Relaxed structures from a DFT study of As on Si's site next to Be on Si's site in SiC (P63mc)

They can include metastable forms and reference structures, such as a clean host or a free molecule. Learned potentials proposed many of the starting structures, and made any amorphous part.

A periodic cell (AsBeC200Si198, net moment 1 μB), relaxed in r2SCAN:
400
Lattice="15.3893 0 0 -7.6947 13.3275 0 0 0 20.1545" pbc="T T T"
Si 0 0 0.002
Si 3.077 0 0.002
Si 6.155 0 0.001
Si 9.234 0 0
Si 12.311 0 0.001
Si -1.54 2.665 0
Si 1.538 2.664 0
Si 4.616 2.665 0.001
Si 7.695 2.666 0
Si 10.772 2.666 0
Si -3.079 5.331 0
Si -0.001 5.331 -0.002
Si 3.078 5.331 -0.002
Si 6.156 5.331 0
Si 9.233 5.331 0
Si -4.617 7.997 0
Si -1.539 7.996 0
Si 1.539 7.996 0
Si 4.617 7.997 0
Si 7.694 7.997 0
Si -6.156 10.663 0.002
Si -3.078 10.662 0.001
Si 0 10.662 0
Si 3.078 10.662 0
Si 6.155 10.662 0.001
C 0 -0.001 1.887
C 3.077 -0.001 1.887
C 6.156 0 1.888
C 9.233 0 1.888
C 12.311 0 1.887
C -1.54 2.665 1.888
C 1.538 2.664 1.888
C 4.617 2.665 1.888
C 7.694 2.666 1.889
C 10.772 2.666 1.889
C -3.079 5.331 1.888
C -0.002 5.331 1.886
C 3.078 5.331 1.886
C 6.156 5.331 1.888
C 9.233 5.331 1.889
C -4.617 7.997 1.889
C -1.539 7.996 1.888
C 1.539 7.996 1.888
C 4.616 7.996 1.888
C 7.694 7.997 1.889
C -6.156 10.663 1.889
C -3.078 10.662 1.888
C 0 10.662 1.888
C 3.077 10.662 1.888
C 6.155 10.662 1.887
Si -0.002 1.774 2.521
Si 3.078 1.774 2.521
Si 6.155 1.777 2.519
Si 9.233 1.777 2.519
Si 12.311 1.776 2.52
Si -1.54 4.441 2.519
Si 1.538 4.442 2.513
Si 4.617 4.442 2.518
Si 7.694 4.443 2.519
Si 10.772 4.442 2.519
Si -3.079 7.108 2.519
Si 0 7.107 2.518
Si 3.078 7.108 2.518
Si 6.156 7.108 2.519
Si 9.233 7.109 2.519
Si -4.618 9.775 2.52
Si -1.54 9.774 2.518
Si 1.539 9.774 2.519
Si 4.617 9.774 2.519
Si 7.694 9.775 2.52
Si -6.156 12.441 2.527
Si -3.079 12.44 2.522
Si -0.001 12.439 2.519
Si 3.078 12.439 2.52
Si 6.156 12.44 2.523
C -0.003 1.775 4.411
C 3.079 1.774 4.413
C 6.156 1.777 4.414
C 9.233 1.777 4.415
C 12.311 1.777 4.415
C -1.54 4.442 4.414
C 1.538 4.448 4.406
C 4.617 4.443 4.414
C 7.694 4.443 4.415
C 10.772 4.443 4.415
C -3.079 7.108 4.415
C -0.001 7.108 4.414
C 3.078 7.108 4.414
C 6.156 7.108 4.415
C 9.233 7.109 4.415
C -4.617 9.774 4.414
C -1.539 9.773 4.414
C 1.539 9.773 4.415
C 4.616 9.773 4.414
C 7.694 9.774 4.414
C -6.157 12.441 4.417
C -3.079 12.441 4.411
C 0.001 12.439 4.414
C 3.077 12.439 4.414
C 6.155 12.44 4.41
Si 9.234 -0.001 5.037
Si -1.537 2.663 5.039
Si 1.537 2.653 5.027
Si 4.614 2.665 5.035
Si 7.694 2.665 5.036
Si 10.773 2.665 5.037
Si -3.078 5.331 5.037
Si -0.001 5.328 5.036
Si 3.077 5.329 5.036
Si 6.156 5.332 5.037
Si 9.233 5.332 5.037
Si -4.618 7.999 5.036
Si -1.54 7.997 5.036
Si 1.539 7.995 5.037
Si 4.617 7.998 5.037
Si 7.694 7.999 5.037
Si -6.158 10.668 5.036
Si -3.078 10.666 5.033
Si 0 10.662 5.036
Si 3.078 10.662 5.037
Si 6.156 10.668 5.038
Si -1.542 13.325 5.035
Si 4.62 13.326 5.04
Si 0.004 0.002 5.07
Si 3.07 0.001 5.07
C 3.083 0.007 6.931
C 6.162 0.003 6.927
C 9.234 0.001 6.928
C 12.306 0.004 6.929
C 15.379 0.01 6.923
C 4.624 2.665 6.925
C 7.697 2.666 6.927
C 10.77 2.666 6.927
C 13.843 2.664 6.927
C 1.536 2.794 6.878
C -0.005 5.336 6.926
C 3.081 5.336 6.927
C 6.158 5.331 6.928
C 9.233 5.332 6.927
C 12.308 5.331 6.928
C -4.618 7.998 6.927
C -1.539 7.997 6.927
C 1.539 7.995 6.927
C 4.617 7.998 6.927
C 7.695 7.998 6.927
C -6.157 10.666 6.925
C -3.076 10.659 6.926
C 0 10.661 6.927
C 3.077 10.662 6.927
C 6.155 10.663 6.927
Si 4.595 0.877 7.522
Si 13.875 0.877 7.548
Si -4.622 11.577 7.519
Si -1.539 11.553 7.55
Si 7.699 11.585 7.545
Be 1.533 0.707 7.6
Si 7.696 0.888 7.552
Si 10.775 0.888 7.555
Si -0.015 3.542 7.562
Si 3.089 3.541 7.562
Si 6.158 3.553 7.553
Si 9.234 3.555 7.556
Si 12.31 3.551 7.556
Si -1.545 6.22 7.558
Si 1.538 6.216 7.557
Si 4.622 6.221 7.558
Si 7.696 6.222 7.556
Si 10.771 6.221 7.556
Si -3.081 8.886 7.553
Si 0 8.885 7.555
Si 3.078 8.886 7.556
Si 6.158 8.89 7.556
Si 9.233 8.893 7.552
Si 1.54 11.551 7.555
Si 4.619 11.555 7.553
C 1.507 0.905 9.439
C 4.644 0.905 9.442
C -4.617 11.523 9.44
C 7.695 0.891 9.452
C 10.772 0.89 9.453
C 13.848 0.891 9.452
C -0.005 3.553 9.454
C 3.08 3.554 9.455
C 6.159 3.555 9.452
C 9.233 3.555 9.453
C 12.31 3.555 9.454
C -1.541 6.22 9.454
C 1.538 6.218 9.454
C 4.618 6.22 9.454
C 7.695 6.221 9.453
C 10.772 6.221 9.453
C -3.08 8.885 9.452
C 0 8.885 9.453
C 3.077 8.885 9.453
C 6.156 8.886 9.453
C 9.234 8.885 9.451
C -1.538 11.551 9.452
C 1.539 11.551 9.453
C 4.616 11.552 9.452
C 7.693 11.553 9.451
As 3.052 0.019 10.067
Si 9.237 0 10.075
Si 12.313 0.002 10.073
Si 15.383 0.005 10.067
Si 1.533 2.663 10.062
Si 4.621 2.689 10.081
Si 7.698 2.667 10.077
Si 10.773 2.666 10.076
Si 13.847 2.662 10.075
Si -0.001 5.329 10.075
Si 3.077 5.333 10.076
Si 6.157 5.335 10.076
Si 9.234 5.332 10.076
Si 12.31 5.33 10.076
Si -1.538 7.995 10.076
Si 1.539 7.996 10.075
Si 4.617 7.998 10.076
Si 7.692 7.997 10.075
Si 10.771 7.996 10.076
Si -3.062 10.651 10.079
Si 0.004 10.66 10.075
Si 3.079 10.663 10.075
Si 6.155 10.665 10.073
Si 9.211 10.653 10.077
Si -1.518 13.32 10.08
C 3.082 -0.001 12.009
C 6.157 0 11.967
C 9.234 0 11.966
C 12.31 0 11.966
C -1.54 2.666 11.966
C 1.538 2.67 11.964
C 4.617 2.667 11.967
C 7.695 2.666 11.966
C 10.772 2.666 11.966
C -3.079 5.331 11.966
C -0.001 5.331 11.966
C 3.078 5.332 11.966
C 6.156 5.332 11.966
C 9.233 5.332 11.966
C -4.617 7.997 11.966
C -1.54 7.996 11.965
C 1.539 7.996 11.965
C 4.617 7.997 11.966
C 7.695 7.997 11.965
C -6.156 10.663 11.966
C -3.077 10.662 11.966
C 0 10.662 11.966
C 3.077 10.662 11.965
C 6.154 10.662 11.965
C 7.69 13.326 11.968
Si -0.001 1.778 12.596
Si 3.074 1.801 12.61
Si 6.159 1.779 12.6
Si 9.235 1.777 12.597
Si 12.311 1.777 12.597
Si -1.54 4.442 12.596
Si 1.537 4.445 12.597
Si 4.617 4.448 12.599
Si 7.695 4.444 12.597
Si 10.772 4.442 12.597
Si -3.078 7.107 12.597
Si 0 7.108 12.596
Si 3.078 7.109 12.597
Si 6.155 7.109 12.597
Si 9.233 7.108 12.597
Si -4.618 9.772 12.598
Si -1.535 9.77 12.598
Si 1.54 9.773 12.596
Si 4.616 9.774 12.596
Si 7.69 9.772 12.598
Si -6.178 12.431 12.61
Si -3.059 12.428 12.612
Si 0.005 12.438 12.599
Si 3.079 12.439 12.596
Si 6.152 12.439 12.598
C 0 1.778 14.493
C 3.078 1.778 14.497
C 6.156 1.777 14.493
C 9.233 1.777 14.492
C 12.311 1.777 14.492
C -1.539 4.443 14.492
C 1.538 4.444 14.493
C 4.617 4.443 14.493
C 7.694 4.443 14.492
C 10.772 4.443 14.492
C -3.078 7.108 14.492
C 0 7.108 14.492
C 3.078 7.108 14.492
C 6.156 7.108 14.492
C 9.233 7.108 14.492
C -4.617 9.774 14.493
C -1.539 9.774 14.493
C 1.539 9.774 14.492
C 4.616 9.774 14.492
C 7.694 9.774 14.492
C -6.156 12.439 14.497
C -3.077 12.439 14.498
C 0 12.439 14.493
C 3.077 12.439 14.492
C 6.154 12.439 14.494
Si 3.077 0 15.121
Si 6.159 0.001 15.12
Si 9.235 0 15.117
Si 12.31 0 15.117
Si 15.385 0.002 15.118
Si -1.54 2.666 15.116
Si 1.535 2.668 15.119
Si 4.619 2.668 15.119
Si 7.696 2.666 15.117
Si 10.773 2.666 15.116
Si -3.078 5.331 15.116
Si -0.001 5.332 15.116
Si 3.077 5.332 15.117
Si 6.156 5.332 15.117
Si 9.234 5.331 15.116
Si -4.617 7.996 15.116
Si -1.539 7.996 15.116
Si 1.539 7.997 15.116
Si 4.616 7.997 15.116
Si 7.694 7.996 15.116
Si -3.078 10.659 15.12
Si 0.001 10.662 15.117
Si 3.078 10.662 15.116
Si 6.154 10.662 15.117
Si 9.233 10.66 15.119
C -0.001 0 17.005
C 3.078 0 17.006
C 6.156 0 17.006
C 9.233 0 17.005
C 12.311 0 17.005
C -1.539 2.666 17.005
C 1.538 2.666 17.005
C 4.617 2.666 17.006
C 7.694 2.666 17.005
C 10.772 2.666 17.005
C -3.078 5.331 17.004
C -0.001 5.331 17.005
C 3.078 5.331 17.005
C 6.156 5.331 17.005
C 9.233 5.331 17.005
C -4.617 7.997 17.005
C -1.539 7.997 17.004
C 1.539 7.997 17.004
C 4.616 7.997 17.004
C 7.694 7.997 17.005
C -6.156 10.662 17.006
C -3.078 10.662 17.006
C 0 10.662 17.005
C 3.077 10.662 17.004
C 6.155 10.662 17.005
Si 1.538 0.889 17.637
Si 4.617 0.889 17.638
Si 7.695 0.889 17.637
Si 10.772 0.889 17.636
Si 13.849 0.889 17.637
Si -0.001 3.554 17.636
Si 3.077 3.555 17.637
Si 6.156 3.555 17.637
Si 9.234 3.554 17.636
Si 12.311 3.554 17.636
Si -1.54 6.219 17.636
Si 1.538 6.22 17.636
Si 4.617 6.22 17.636
Si 7.695 6.22 17.636
Si 10.772 6.22 17.636
Si -3.078 8.884 17.637
Si 0 8.885 17.636
Si 3.078 8.885 17.636
Si 6.155 8.885 17.636
Si 9.233 8.885 17.637
Si -4.617 11.55 17.638
Si -1.539 11.55 17.637
Si 1.539 11.551 17.636
Si 4.616 11.551 17.636
Si 7.694 11.551 17.637
C 1.539 0.888 19.53
C 4.616 0.888 19.531
C 7.694 0.889 19.531
C 10.772 0.889 19.53
C 13.85 0.888 19.531
C 0 3.554 19.53
C 3.077 3.554 19.53
C 6.155 3.554 19.531
C 9.233 3.554 19.531
C 12.311 3.554 19.53
C -1.54 6.22 19.53
C 1.538 6.219 19.53
C 4.617 6.22 19.53
C 7.694 6.22 19.531
C 10.772 6.22 19.531
C -3.078 8.885 19.531
C 0 8.885 19.531
C 3.077 8.885 19.53
C 6.155 8.885 19.53
C 9.233 8.885 19.531
C -4.617 11.55 19.531
C -1.539 11.551 19.531
C 1.539 11.551 19.531
C 4.616 11.551 19.531
C 7.694 11.55 19.531

A periodic cell (AsBeC200Si198, charge -1), relaxed in r2SCAN:
400
Lattice="15.3893 0 0 -7.6947 13.3275 0 0 0 20.1545" pbc="T T T"
Si 0 0.001 0.004
Si 3.077 0.001 0.002
Si 6.155 0.001 0.001
Si 9.234 0.001 0
Si 12.312 0 0.002
Si -1.538 2.665 0.004
Si 1.538 2.665 0.005
Si 4.616 2.666 0.002
Si 7.694 2.666 0.001
Si 10.773 2.666 0.001
Si -3.077 5.33 0.001
Si 0 5.329 0.003
Si 3.077 5.33 0.003
Si 6.155 5.331 0.001
Si 9.233 5.331 0
Si -4.618 7.997 -0.001
Si -1.539 7.996 -0.001
Si 1.539 7.996 0
Si 4.617 7.996 0.001
Si 7.694 7.997 0.001
Si -6.156 10.663 0.001
Si -3.079 10.663 0
Si 0 10.662 0
Si 3.078 10.662 0.001
Si 6.156 10.663 0.001
C 0 0.001 1.89
C 3.077 0 1.887
C 6.155 0 1.888
C 9.234 0 1.888
C 12.311 0 1.887
C -1.539 2.665 1.889
C 1.538 2.665 1.889
C 4.617 2.666 1.887
C 7.694 2.666 1.888
C 10.772 2.665 1.887
C -3.078 5.33 1.889
C 0 5.33 1.889
C 3.077 5.33 1.89
C 6.155 5.331 1.889
C 9.233 5.331 1.889
C -4.618 7.997 1.888
C -1.54 7.997 1.887
C 1.539 7.997 1.887
C 4.616 7.997 1.889
C 7.694 7.997 1.889
C -6.156 10.662 1.889
C -3.079 10.663 1.888
C 0 10.663 1.888
C 3.078 10.662 1.889
C 6.155 10.662 1.889
Si 0 1.78 2.535
Si 3.076 1.778 2.527
Si 6.154 1.778 2.522
Si 9.234 1.777 2.521
Si 12.313 1.777 2.526
Si -1.536 4.438 2.526
Si 1.538 4.439 2.53
Si 4.615 4.441 2.523
Si 7.693 4.442 2.521
Si 10.772 4.44 2.518
Si -3.078 7.107 2.515
Si 0.001 7.106 2.519
Si 3.077 7.106 2.522
Si 6.155 7.108 2.521
Si 9.233 7.108 2.52
Si -4.618 9.775 2.52
Si -1.539 9.775 2.516
Si 1.54 9.773 2.52
Si 4.617 9.774 2.522
Si 7.694 9.775 2.521
Si -6.157 12.442 2.524
Si -3.08 12.441 2.521
Si 0 12.44 2.52
Si 3.079 12.44 2.522
Si 6.156 12.441 2.524
C 0 1.779 4.419
C 3.078 1.777 4.41
C 6.156 1.778 4.415
C 9.232 1.777 4.414
C 12.311 1.777 4.41
C -1.538 4.44 4.416
C 1.54 4.44 4.418
C 4.616 4.442 4.416
C 7.694 4.443 4.415
C 10.769 4.441 4.414
C -3.079 7.108 4.413
C 0 7.108 4.408
C 3.077 7.108 4.416
C 6.155 7.108 4.416
C 9.233 7.108 4.415
C -4.617 9.774 4.415
C -1.54 9.778 4.413
C 1.539 9.773 4.415
C 4.617 9.773 4.416
C 7.694 9.774 4.416
C -6.156 12.44 4.416
C -3.078 12.439 4.414
C 0 12.44 4.414
C 3.077 12.439 4.415
C 6.155 12.439 4.416
Si 0 0.009 5.047
Si 3.076 0.007 5.044
Si 6.154 0.002 5.039
Si 9.235 0.001 5.038
Si 12.313 0.005 5.044
Si 4.61 2.663 5.044
Si 7.694 2.664 5.04
Si 10.778 2.659 5.041
Si 3.072 5.326 5.044
Si 6.152 5.329 5.04
Si 9.232 5.33 5.038
Si 12.315 5.322 5.014
Si -4.618 7.998 5.037
Si -1.535 7.999 5.012
Si 1.538 7.994 5.041
Si 4.615 7.996 5.04
Si 7.693 7.998 5.039
Si -6.157 10.667 5.04
Si -3.08 10.666 5.037
Si 0.002 10.664 5.036
Si 3.078 10.663 5.04
Si 6.155 10.666 5.041
Si -1.533 2.663 5.088
Si 1.533 2.665 5.09
Si 0.004 5.319 5.052
C 0 0.002 6.928
C 6.156 0.001 6.927
C 9.232 0 6.927
C 1.552 2.659 6.927
C 4.622 2.669 6.93
C 7.694 2.667 6.929
C 10.764 2.668 6.929
C 13.839 2.658 6.928
C 0.035 5.319 6.911
C 3.078 5.328 6.927
C 6.155 5.331 6.928
C 9.232 5.33 6.927
C 12.284 5.311 6.912
C -4.618 7.996 6.929
C -1.545 8.035 6.915
C 1.544 7.999 6.931
C 4.617 7.996 6.928
C 7.694 7.996 6.928
C -6.157 10.662 6.928
C -3.079 10.664 6.927
C -0.001 10.666 6.926
C 3.079 10.661 6.929
C 6.156 10.662 6.928
C -4.617 13.322 6.93
C 4.617 13.322 6.93
Si 1.532 0.931 7.547
Si 13.858 0.928 7.548
Si 3.038 3.534 7.548
As -1.502 6.19 7.544
Si 4.61 0.893 7.554
Si 7.694 0.89 7.556
Si 10.778 0.888 7.554
Be 0.007 3.525 7.565
Si 9.234 3.549 7.558
Si 12.346 3.507 7.552
Si 6.15 3.551 7.557
Si 1.535 6.202 7.557
Si 4.61 6.214 7.557
Si 7.69 6.219 7.558
Si 10.757 6.222 7.563
Si -3.094 8.901 7.562
Si 0.021 8.898 7.56
Si 3.079 8.885 7.558
Si 6.154 8.887 7.558
Si 9.229 8.89 7.558
Si -4.621 11.56 7.557
Si -1.54 11.555 7.558
Si 1.543 11.554 7.557
Si 4.618 11.556 7.557
Si 7.694 11.564 7.556
C 1.539 0.89 9.452
C 4.616 0.889 9.453
C 7.695 0.889 9.454
C 10.773 0.888 9.453
C 13.851 0.89 9.453
C 0 3.553 9.473
C 3.077 3.553 9.453
C 6.155 3.554 9.455
C 9.233 3.554 9.455
C 12.312 3.551 9.452
C -1.536 6.217 9.489
C 1.538 6.22 9.455
C 4.617 6.22 9.454
C 7.694 6.22 9.454
C 10.772 6.22 9.454
C -3.079 8.886 9.455
C 0.001 8.886 9.453
C 3.078 8.885 9.455
C 6.155 8.885 9.454
C 9.233 8.885 9.455
C -4.617 11.551 9.454
C -1.539 11.551 9.454
C 1.539 11.551 9.453
C 4.617 11.551 9.454
C 7.694 11.551 9.454
Si 0 0.01 10.067
Si 3.069 0.009 10.071
Si 6.152 0.004 10.074
Si 9.236 0.003 10.074
Si 12.321 0.007 10.071
Si -1.503 2.681 10.056
Si 1.508 2.682 10.053
Si 4.606 2.669 10.071
Si 7.693 2.666 10.075
Si 10.779 2.665 10.073
Si 0.023 5.276 10.072
Si 3.075 5.322 10.069
Si 6.153 5.329 10.074
Si 9.23 5.328 10.076
Si 12.299 5.311 10.082
Si -1.537 8.011 10.086
Si 1.541 7.988 10.076
Si 4.616 7.995 10.075
Si 7.693 7.997 10.076
Si 10.77 7.997 10.079
Si -6.158 10.667 10.074
Si -3.081 10.668 10.077
Si 0.001 10.666 10.076
Si 3.081 10.663 10.075
Si 6.157 10.665 10.074
C 0 0.001 11.965
C 3.078 0 11.966
C 6.156 0 11.966
C 9.234 0 11.966
C 12.311 0 11.966
C 1.544 2.662 11.969
C 4.617 2.665 11.966
C 7.694 2.665 11.966
C 10.772 2.665 11.966
C 13.845 2.662 11.97
C -3.077 5.331 11.967
C 0 5.338 11.974
C 3.077 5.331 11.966
C 6.155 5.331 11.966
C 9.234 5.331 11.966
C -4.617 7.997 11.967
C -1.539 7.997 11.969
C 1.539 7.998 11.967
C 4.617 7.997 11.966
C 7.694 7.997 11.966
C -6.156 10.662 11.966
C -3.078 10.662 11.967
C 0 10.662 11.966
C 3.078 10.662 11.966
C 6.156 10.662 11.966
Si 0.001 1.782 12.59
Si 3.074 1.779 12.594
Si 6.153 1.778 12.594
Si 9.234 1.778 12.594
Si 12.316 1.778 12.594
Si -1.533 4.436 12.594
Si 1.537 4.437 12.593
Si 4.614 4.441 12.593
Si 7.693 4.442 12.595
Si 10.773 4.44 12.596
Si -3.078 7.106 12.596
Si 0.003 7.104 12.598
Si 3.077 7.105 12.594
Si 6.155 7.107 12.595
Si 9.232 7.108 12.596
Si -4.618 9.775 12.596
Si -1.539 9.776 12.597
Si 1.54 9.773 12.595
Si 4.617 9.774 12.595
Si 7.694 9.775 12.595
Si -6.157 12.443 12.593
Si -3.08 12.442 12.594
Si 0 12.441 12.595
Si 3.08 12.441 12.594
Si 6.157 12.443 12.593
C 0 1.777 14.493
C 3.08 1.776 14.495
C 6.156 1.777 14.492
C 9.233 1.777 14.492
C 12.309 1.776 14.495
C -1.539 4.443 14.494
C 1.539 4.443 14.494
C 4.617 4.442 14.492
C 7.695 4.443 14.492
C 10.773 4.442 14.493
C -3.078 7.108 14.492
C 0 7.11 14.495
C 3.078 7.108 14.493
C 6.156 7.108 14.492
C 9.233 7.108 14.492
C -4.617 9.774 14.492
C -1.539 9.774 14.493
C 1.539 9.774 14.493
C 4.617 9.774 14.492
C 7.694 9.774 14.492
C -6.156 12.439 14.492
C -3.078 12.439 14.492
C 0 12.439 14.492
C 3.077 12.439 14.492
C 6.155 12.439 14.492
Si 0 0.002 15.114
Si 3.077 0.001 15.115
Si 6.155 0 15.114
Si 9.234 0 15.114
Si 12.311 0.001 15.115
Si -1.539 2.664 15.113
Si 1.539 2.665 15.113
Si 4.616 2.665 15.115
Si 7.694 2.665 15.114
Si 10.773 2.664 15.115
Si -3.076 5.33 15.115
Si 0 5.331 15.114
Si 3.077 5.33 15.114
Si 6.155 5.331 15.114
Si 9.234 5.331 15.115
Si -4.617 7.997 15.115
Si -1.538 7.997 15.116
Si 1.539 7.997 15.115
Si 4.616 7.997 15.114
Si 7.694 7.997 15.114
Si -6.156 10.664 15.114
Si -3.078 10.663 15.115
Si 0 10.663 15.115
Si 3.078 10.663 15.114
Si 6.155 10.663 15.114
C 0 0 17.005
C 3.078 0 17.005
C 6.155 0 17.004
C 9.233 0 17.004
C 12.311 0 17.005
C -1.539 2.665 17.005
C 1.539 2.665 17.005
C 4.617 2.666 17.005
C 7.694 2.666 17.004
C 10.772 2.666 17.005
C -3.078 5.331 17.005
C 0 5.331 17.005
C 3.078 5.331 17.005
C 6.156 5.331 17.005
C 9.233 5.331 17.005
C -4.617 7.997 17.005
C -1.54 7.997 17.005
C 1.539 7.997 17.005
C 4.617 7.997 17.005
C 7.694 7.997 17.005
C -6.156 10.662 17.005
C -3.078 10.662 17.004
C 0 10.662 17.005
C 3.078 10.662 17.004
C 6.156 10.662 17.005
Si 1.538 0.889 17.636
Si 4.616 0.889 17.636
Si 7.694 0.889 17.635
Si 10.773 0.889 17.635
Si 13.851 0.889 17.636
Si 0 3.553 17.636
Si 3.077 3.554 17.636
Si 6.155 3.554 17.636
Si 9.233 3.554 17.635
Si 12.312 3.553 17.636
Si -1.539 6.219 17.636
Si 1.539 6.219 17.636
Si 4.616 6.219 17.636
Si 7.694 6.22 17.635
Si 10.773 6.219 17.635
Si -3.078 8.885 17.635
Si 0 8.885 17.635
Si 3.078 8.885 17.635
Si 6.155 8.885 17.635
Si 9.233 8.886 17.635
Si -4.617 11.551 17.635
Si -1.539 11.551 17.635
Si 1.539 11.551 17.635
Si 4.617 11.551 17.636
Si 7.694 11.552 17.636
C 1.538 0.889 19.531
C 4.616 0.889 19.531
C 7.694 0.889 19.531
C 10.772 0.888 19.531
C 13.85 0.888 19.531
C 0 3.554 19.531
C 3.077 3.554 19.531
C 6.156 3.554 19.531
C 9.233 3.554 19.53
C 12.311 3.554 19.531
C -1.539 6.219 19.531
C 1.539 6.219 19.531
C 4.616 6.22 19.531
C 7.694 6.22 19.531
C 10.772 6.22 19.531
C -3.079 8.885 19.53
C 0 8.885 19.53
C 3.078 8.885 19.531
C 6.155 8.885 19.531
C 9.233 8.885 19.531
C -4.617 11.55 19.53
C -1.539 11.551 19.531
C 1.539 11.551 19.531
C 4.617 11.55 19.531
C 7.694 11.551 19.531
